r²SCAN gives a (031)-oriented surface of HfWRe$_{2}$N$_{6}$ in Amm2 a surface formation energy of 2.73 J/m².
r²SCAN predicts that a (10$\bar{1}$1)-oriented surface of Sc$_{2}$WC$_{2}$N in P6$_{3}$/mmc has a surface formation energy of 2.16 J/m².
phonons at Γ and the response to a field (r2SCAN) predicts that HgAs$_{2}$ in P4$_{3}$2$_{1}$2 (temperature: 600, bands: hse06, carriers: electrons, doping: 19) has a static dielectric constant used in AMSET of 17.5 and a polar phonon effective energy ħω_eff of 9 meV.
AMSET without the carriers' screening of phonons (r2SCAN's bands fitted to HSE06's, with spin-orbit coupling) gives HfI$_{2}$ in P6$_{3}$/mmc (temperature: 600, bands: hse06, carriers: electrons, doping: 19) an n-type carrier mobility at 600 K computed with AMSET of 446 cm²/Vs, an AMSET electron mobility along the second-best axis at 600 K of 420 cm²/Vs, a ratio of POP to total scattering rate for electrons in the pristine crystal at T = 600 K of 27 %, a Fröhlich scattering rate for electrons in the pristine material at 600 K of 2.0 per ps, an electron drift mobility μ computed using AMSET at a carrier density of 10¹⁹ cm⁻³ and 600 K of 124 cm²/Vs and a σ (AMSET, n$_{e}$ = 10¹⁹ cm⁻³, T = 600 K) of 199 S/cm.
r²SCAN predicts that Ca$_{2}$AuIn$_{8}$ in P4/mmm has an enthalpy of formation of -0.38 eV per atom.
r²SCAN predicts that Sc$_{2}$WO$_{6}$ in P4$_{2}$/mnm has a highest directional κ$_{L}$ at 300 K (r2SCAN) of 10.43 W/m·K.
Boltzmann equation in r2SCAN predicts that Lu$_{4}$HfGe$_{2}$O$_{12}$ in C2/m (temperature: 300) has a κ$_{l}$,avg at T = 300 K (r²SCAN) of 12.8 W/m·K, a lowest directional κ$_{L}$ at 300 K (r2SCAN, phonon BTE) of 11.74 W/m·K, a max-to-min anisotropy ratio of the phonon thermal conductivity at 300 K from r²SCAN BTE calculations of 1.20, a mean ratio of phonon line width to phonon frequency at 300 K (DFT-BTE, r2SCAN) of 1.32 % and a wave-like tunneling fraction of the lattice thermal conductivity at 300 K from the Boltzmann transport equation with r2SCAN of 3.40 %.
HSE predicts that Ca$_{3}$GeSe$_{4}$ in R$\bar{3}$m has a calculated minimum direct band gap of 2.27 eV.
AMSET without the carriers' screening of phonons (r2SCAN's bands fitted to HSE06's, with spin-orbit coupling) predicts that CuHgZnGaTe$_{4}$ in I$\bar{4}$ (temperature: 600, bands: hse06, carriers: holes, doping: 19) has an AMSET-predicted Seebeck coefficient α at n$_{h}$ = 10¹⁹ cm⁻³ and T = 600 K of 357 μV K⁻¹, an AMSET power factor S²σ at optimal hole doping at 600 K of 16.3 μW/(cm K²), a doping-optimised p-type AMSET power factor along the most favourable axis at 600 K of 16.5 μW/(cm K²), a p-type power factor anisotropy at 600 K (AMSET, best-axis peak over worst-axis value at the same doping) of 1.0 and a dimensionless figure of merit at 600 K, optimized over hole concentration, for an assumed phonon thermal conductivity of 0.63.
r²SCAN gives CsBaP in F$\bar{4}$3m an enthalpy of formation of -0.71 eV per atom.
GGA-PBEsol predicts that CuV$_{2}$O$_{6}$ in Pbcn has a shear modulus G of 47 GPa and a modulus of elasticity of 127 GPa.
r²SCAN predicts that BaY$_{4}$Si$_{3}$O$_{13}$ in P6$_{3}$ has an interband spacing to the next-higher band at the electron band edge of 0.33 eV, a minimum splitting between the top two valence bands near the VBM of 0.19 eV, a hole effective mass in the lightest direction of 2.12 m0, an energy separation between the VBM and the opposite-spin valence band edge of 0.00 eV and a splitting between the top two valence bands at the VBM of 0.40 eV.
r2SCAN+rVV10 gives the (109) surface of SrBe11As2P6 in I-4m2 a surface formation energy of 0.73 J/m².
r2SCAN+rVV10 predicts that Bi$_{4}$Te in P$\bar{3}$m1 has a net spin moment of 0.00 μB per atom.
HSE gives BaO$_{2}$ in Pnnm a calculated bandgap of 5.02 eV.
GGA-PBEsol predicts that SrInSn$_{4}$ in Cmmm has a bulk modulus K of 42 GPa.
r2SCAN+rVV10 with independent particles and HSE06's gap gives InS in P6$_{3}$/mmc a variation of the optical absorption onset with polarisation of 1.36 eV, an ion-clamped dielectric constant within the independent-particle approximation (IPA) of 6.53, a photovoltaic efficiency limit for an absorber thickness of 500 nm of 24.5 % and an absorption coefficient at 589 nm of 2.13 per μm.
r²SCAN predicts that Y$_{2}$ThRu$_{6}$ in R$\bar{3}$m (remark: the magnetic order is undecided) has a highest magnetic moment on any atom of 0.40 μB, a magnetization of 0.02 T, an absolute value of the spin polarization at E$_{F}$ of 1 % and an energy of the lowest non-ferromagnetic order relative to the ferromagnetic state of -2 meV per magnetic atom.
r2SCAN+rVV10 predicts that LiPtTe2 in P-3m1 has a density of 8.60 g cm⁻³, a ΔE vs. competing phases of 161 meV/atom, a cohesive energy per atom of 3.73 eV per atom and a density of states at the Fermi level of 0.53 per eV per atom.
r²SCAN predicts that a (120)-oriented surface of Zn$_{3}$CrN$_{4}$ in Pmn2$_{1}$ (spin-restricted) has a surface formation energy of 1.13 J/m².
r²SCAN gives Sr3SnS4 in Pm-3m a shear modulus G of 32 GPa and a modulus of elasticity of 81 GPa.
r²SCAN gives Be$_{2}$SiS$_{4}$ in I$\bar{4}$ (temperature: 300) a c-axis phonon thermal conductivity κ$_{ph}$ at T = 300 K (Boltzmann transport equation, r²SCAN meta-GGA) of 31.40 W/m·K.
r2SCAN+U predicts that Na$_{6}$Fe$_{3}$(PO$_{4}$)$_{4}$ in P$\bar{1}$ has a mean atomic volume of 11.3 Å³ per atom.
r²SCAN predicts that Zr$_{2}$C in P4$_{2}$/mnm has a density of 6.26 g cm⁻³, a ΔE vs. competing phases of 70 meV/atom, a cohesive energy per atom of 7.00 eV per atom and a density of states at the Fermi level of 0.65 per eV per atom.